First-principles data

hexagonal perovskite Ba3CaRu2O9, point defect Ni_i×, supercell of 30 atoms / DFT-PBEsol (remark: not the ground state) / net spin magnetization integrated over the cell 6 μB / largest local magnetic moment (spin contribution) 0.959 μB
CdHg4As2I4 (space group P2_1), point defect Hg_Cd×, 44 atoms per supercell, pure elements as reference / hybrid DFT (HSE06) (remark: doubtful: it includes the strain energy of another functional's geometry) / formation energy 0.96 eV
ordered KNi2Te1.5Se0.5 (space group Amm2) / DFT-PBEsol / E_form -0.42 eV/atom
MgY2AlN (space group P4/mmm) / DFT (r2SCAN) / unit cell dimension a 4.799 Å / cell length c 4.292 Å
ZrPdSn (space group P6_3/mmc), point defect Pd_Sn×, supercell of 36 atoms / DFT (r2SCAN) / mean outward NN displacement Δr around the defect -0.026 Å / largest host-atom relaxation distance 0.297 Å
(11-20)-oriented CsClF6 surface (space group R-3), thickness t = 11.8 Å / r2SCAN+SOC / ionization potential 8.07 eV
Ba2Pd3In (space group R-3m) / r2SCAN+SOC / density of electronic states g(E) within roughly 0.4 eV on either side of the Fermi level 0.573 states/eV per atom
ordered In0.5Ga0.5S (space group P6_3mc), atomically thin sheet, N = 2 layers / vdW-DF-cx (remark: doubtful) / ionization potential 6.23 eV
(010)-oriented In2AlAs3 surface (space group Imm2), thickness t = 12.6 Å / DFT (r2SCAN) / E_vac − E_CBM 3.90 eV
ScTiCu4GaAl (space group P4/mmm), point defect Ge_Al, substituted fraction x = 1/4 / r2SCAN+SOC / density of electronic states g(E) within roughly 0.4 eV on either side of the Fermi level 0.296 states/eV per atom
(110)-oriented Nb5VW4 surface (space group P4/mmm), thickness t = 9.0 Å / hybrid DFT (HSE06) / E_vac − EF 4.72 eV
(110)-oriented RuCoCuAl surface (space group F-43m), thickness t = 8.2 Å / hybrid DFT (HSE06) / computed band gap Eg 0.00 eV